Simulation summary

- tetragonal STO, oxygen–titanium divacancy, charge -1, spin 1/2, on the O site with 4 Sr and 2 Ti at a mean 2.49 Å, about C1 symmetry, nucleus: Sr with 11 O at 2.51 to 2.84 Å, 2.51 Å from the atom with the most spin: HSE06 (remark: this charge is never the stable one; some of the distortion may be the host's own) ⁸⁷Sr quadrupole coupling e²Qq/h -34.9 MHz, quadrupole asymmetry parameter 0.66, integrated spin magnetization in the atom's Voronoi volume -0.004 electrons, site-projected net spin of s character (PAW sphere) -0.002 electrons, d-orbital spin population in the atom's PAW sphere -0.003 electrons